DFT results

Fe2Pt2Pd5 (space group C2/m) | EAM (force field) | lowest zone-center optical phonon frequency (negative if imaginary): 76.46 cm⁻¹
ZrPtSi (space group P6₃mc), neutral V_{Si}, 36-site supercell, all Δμ = 0 relative to the elemental phases | TM (remark: doubtful: it includes the strain energy of another functional's geometry) | defect formation energy: 3.4 eV